DFT results

A neutral Cu vacancy in K2CuP (Cmcm) (32-atom cell) was studied in DFT-PBEsol (remark: doubtful), where its M_tot per cell equals 0.086 μB and its largest on-site spin moment equals 0.013 μB.